DFT results

With r2SCAN+rVV10, we obtain for WZrS3Te in No. 156 a mass density of 6.234 g/cm^3, an average distance from each atom to its closest neighbor of 2.545 Å, an a of 3.499 Å, a lattice parameter c of 12.53 Å and a W-site bond length averaged over the 6 nearest neighbours of 2.461 Å. With PET-OMAD-S (machine-learned potential), we obtain for GaMg2AgO4 in No. 121 (under +2.25% shear between [001] and [100]) a total energy per atom referenced to zero strain of 0.912 meV per atom and a shear component of the stress tensor of 1.023 GPa. With MACE-MPA-0 (machine-learned potential), we obtain for AlPt3Zr2 in No. 166 a mean atomic volume of 17.2 Å³ per atom. With WC, we obtain for AgCd2BO4 in I-42m a density of states within about 0.2 eV of the Fermi energy of 0.107 states/eV per atom. Calculations on B2 ZnMn in No. 221 (at the lattice parameters of MnAl) with DFT-r2SCAN yield a density of states within about 0.2 eV of the Fermi energy of 0.534 states/eV per atom, an average electron speed at the Fermi level of 5.619 10⁵ m/s, a spin polarization near E_F of -45.75 % and a largest single-site spin moment (m_max) of 3.847 μ_B. Measurements on unstrained Mn0.50Zn0.50 (alloy, β1, CsCl type, Pm-3m) find an ordered moment of 3.4 μB (for Mn, canted, total Mn moment, neutron diffraction). Calculations on Au2Cs2TeSe5 in No. 5 with DFT-HSE06 (remark: doubtful: it includes the strain energy of another functional's geometry) yield an energy relative to the composition-weighted average of CsAuSe3 and CsAuTe3 in their C2/c forms of -8.605 meV per atom. With DFT-PBEsol, we obtain for Al2GaLuSe6 in No. 160 (remark: without LO-TO splitting) a highest optical phonon frequency at Γ of 430 cm-1. With DFT-r2SCAN, we obtain for TaSiC2 in No. 160 a mass density of 7.876 g/cm^3, an average distance from each atom to its closest neighbor of 1.961 Å, an a of 3.203 Å and a Ta-site bond length averaged over the 4 nearest neighbours of 2.079 Å.